DFT results

Bi2SbTe3 [P3m1, No. 156] (+2% biaxial strain in the (0001) plane, other dimensions held) was studied in LDA (remark: doubtful: the gap is so narrow that the bands may be crossed or inverted), where its computed band gap Eg equals 0.0 eV.
Within r2SCAN, ZrFeKF7 [Cmcm, No. 63] is found to have a magnetization M of 0.4 μB/atom.